First-principles data

With r2SCAN+U+rVV10, we obtain for triclinic potassium indium vanadium chloride K₂InVCl₆ [P1̄] a n(K 3p) per atom summed over filled states of 6.0, an occupied K 3p band center relative to the valence band maximum of -13.09 eV, a n(In 5s) per atom summed over filled states of 1.9, an occupied In 5s band center relative to the valence band maximum of -2.19 eV, a n(In 5p) per atom summed over filled states of 0.9 and a n(V 3d) per atom summed over filled states of 3.4. Calculations on Ca3Ge3V2O12 [P-1] with r2SCAN+U yield a n(Ge 4s) per atom summed over filled states of 0.5, an occupied Ge 4s band center relative to the valence band maximum of -8.66 eV, a n(Ge 4p) per atom summed over filled states of 1.0, an occupied Ge 4p band center relative to the valence band maximum of -5.81 eV, a n(V 3d) per atom summed over filled states of 3.1 and an occupied V 3d band center relative to the valence band maximum of -2.23 eV. With r2SCAN, we obtain for monoclinic FePt₄ intermetallic [C2] a n(Fe 3d) per atom summed over filled states of 6.4, a band center ε_3d − EF of occupied Fe states of -3.89 eV, a n(Pt 5d) per atom summed over filled states of 9.0 and a band center ε_5d − EF of occupied Pt states of -3.51 eV. With r2SCAN, we obtain for triclinic Sn₄O(PO₄)₂ [P1̄] a n(Sn 5s) per atom summed over filled states of 1.6, an occupied Sn 5s band center relative to the valence band maximum of -4.02 eV, a n(Sn 5p) per atom summed over filled states of 1.2, an occupied Sn 5p band center relative to the valence band maximum of -3.39 eV, a n(P 3p) per atom summed over filled states of 1.1 and an occupied P 3p band center relative to the valence band maximum of -6.17 eV. With r2SCAN, we obtain for monoclinic La₃Zn₄Sn₄ intermetallic [C2/m] a n(Sn 5s) per atom summed over filled states of 1.5, a band center ε_5s − EF of occupied Sn states of -7.85 eV, a n(Sn 5p) per atom summed over filled states of 3.3 and a band center ε_5p − EF of occupied Sn states of -2.69 eV. With r2SCAN+U, we obtain for MnCrF5 [C2/c] a n(Mn 3d) per atom summed over filled states of 5.1, an occupied Mn 3d band center relative to the valence band maximum of -1.95 eV, a n(Cr 3d) per atom summed over filled states of 3.8, an occupied Cr 3d band center relative to the valence band maximum of -2.86 eV, a n(F 2p) per atom summed over filled states of 5.7 and an occupied F 2p band center relative to the valence band maximum of -4.55 eV. Calculations on monoclinic rubidium lanthanum neptunium selenide Rb₂LaNpSe₄ [P2/m] with r2SCAN+rVV10 yield a n(Rb 4p) per atom summed over filled states of 6.0, an occupied Rb 4p band center relative to the valence band maximum of -11.67 eV, a n(La 5d) per atom summed over filled states of 1.7, a n(La 4f) per atom summed over filled states of 0.2, an occupied La 4f band center relative to the valence band maximum of -2.13 eV and a n(Np 6d) per atom summed over filled states of 1.9. With r2SCAN+rVV10, we obtain for tetragonal cesium tin chloride CsSn₂Cl₅ [I4/mcm] a n(Cs 5p) per atom summed over filled states of 6.0, an occupied Cs 5p band center relative to the valence band maximum of -6.54 eV, a n(Sn 5s) per atom summed over filled states of 1.9, an occupied Sn 5s band center relative to the valence band maximum of -4.21 eV, a n(Sn 5p) per atom summed over filled states of 1.4 and a n(Cl 3p) per atom summed over filled states of 5.5. Calculations on AcScGeO5 [C2/c] with r2SCAN yield a n(Sc 3d) per atom summed over filled states of 1.2, an occupied Sc 3d band center relative to the valence band maximum of -2.13 eV, a n(Ac 6d) per atom summed over filled states of 1.0, an occupied Ac 6d band center relative to the valence band maximum of -2.51 eV, a n(Ac 5f) per atom summed over filled states of 0.4 and an occupied Ac 5f band center relative to the valence band maximum of -1.96 eV. With r2SCAN+rVV10, we obtain for monoclinic radium hafnium selenide RaHfSe₃ [C2/m] a n(Hf 5d) per atom summed over filled states of 2.7, a n(Se 4p) per atom summed over filled states of 4.8 and an occupied Se 4p band center relative to the valence band maximum of -2.28 eV. With r2SCAN, we obtain for monoclinic Pd₄CuSn intermetallic [C2/m] a n(Sn 5p) per atom summed over filled states of 2.6 and a band center ε_5p − EF of occupied Sn states of -4.26 eV. Calculations on triclinic C₅H₁₄AsF₃O₂P₂ [P1̄] with r2SCAN+rVV10 yield a n(F 2p) per atom summed over filled states of 5.6 and an occupied F 2p band center relative to the valence band maximum of -3.83 eV.